DFT results

crystal & space group & method & energy of formation [eV/atom] \\
\hline
calcium manganese gallium oxide (CaMnGaO4) & #26 & r²SCAN+U & -2.45 \\
Hf3NbSi6As2 & P-1 & r²SCAN & -0.63 \\